BeHg₆Te₇ in R3; PET-OMAD-S (machine-learned potential); bulk elastic modulus 42 GPa
Ir₃Si₄ in C2/m; SevenNet-l3i5 (machine-learned potential); bulk elastic modulus 183 GPa
YbZn2P2 in P-3m1; r2SCAN meta-GGA; bulk elastic modulus 79 GPa
Mn2FePd6 in Fmmm; MACE-MPA-0 (machine-learned potential) (remark: not the ground state); bulk elastic modulus 152 GPa
Na4GaCl5 in C2/m; PET-OMat-S (machine-learned potential); bulk elastic modulus 22 GPa
silicon diselenide in P3̄m1, at the lattice parameters of SiS₂; r2SCAN+D3(BJ); bulk elastic modulus 95 GPa
Nb₆Cr₅Ni in Immm; r2SCAN meta-GGA; bulk elastic modulus 211 GPa
Ge7C in P-43m; GFN1-xTB (tight binding); bulk elastic modulus 84 GPa
Ba6Zn2AgIn3 in Immm; PET-OMat-S (machine-learned potential); bulk elastic modulus 23 GPa
Mn₄Co₈Pb₃Si in R3̄m; PET-OMat-S (machine-learned potential); bulk elastic modulus 157 GPa
Hf4BN3 in Pm-3m; SevenNet-0 (machine-learned potential); bulk elastic modulus 282 GPa
SrCaIrRh3 in R3m; PET-MAD-S 1.6 (machine-learned potential); bulk elastic modulus 128 GPa
RuW₃Ni₂Cu₂Al₈ in Fmmm; GGA-PBEsol; bulk elastic modulus 170 GPa
SnGeTe2 in P4/mmm; SevenNet-l3i5 (machine-learned potential); bulk elastic modulus 46 GPa
Pb4SSe3 in Cmmm; PET-OMAD-S (machine-learned potential); bulk elastic modulus 49 GPa
Hg₄Be₃Se₂Te₅ in R3m; PET-OMAD-S (machine-learned potential); bulk elastic modulus 48 GPa
UCuAs₂ in P4/nmm; GGA-PBEsol; bulk elastic modulus 115 GPa
KTcCl6 in R-3m; PET-MAD-S 1.6 (machine-learned potential); bulk elastic modulus 19 GPa
Ta₂Re₄W in C2/m; MACE-MPA-0 (machine-learned potential); bulk elastic modulus 343 GPa
W4PtGaS8 in F-43m; GGA-PBEsol; bulk elastic modulus 143 GPa
HfMnCoRh in F-43m; r2SCAN meta-GGA; bulk elastic modulus 172 GPa
CuCd2GaS4 in I-42m; PET-MAD-S 1.6+D3(BJ) (machine-learned potential); bulk elastic modulus 71 GPa
V₁₁Ir in Immm; GGA-PBEsol; bulk elastic modulus 217 GPa
Ag6CdIn in P4/mmm; PET-OMat-S (machine-learned potential); bulk elastic modulus 82 GPa
Al₂VCr₂N₅ in R3m; MACE-MPA-0 (machine-learned potential); bulk elastic modulus 186 GPa
WCrSi₄C₆ in P3m1; SevenNet-0 (machine-learned potential); bulk elastic modulus 207 GPa
MgAu₂Ga in Fm3̄m; DFT-LDA; bulk elastic modulus 115 GPa
Fr₂NiF₆ in Fm3̄m; GGA-PBEsol; bulk elastic modulus 19 GPa
Ba2SrPbS4 in P2/m; GGA-PBEsol; bulk elastic modulus 51 GPa
TiCoBi in F4̄3m; PET-OMat-S (machine-learned potential); bulk elastic modulus 126 GPa
InAl5As3Sb3 in P3m1; GGA-PBEsol; bulk elastic modulus 59 GPa
Co₇Al in Fm3̄m; PET-OMat-S (machine-learned potential); bulk elastic modulus 150 GPa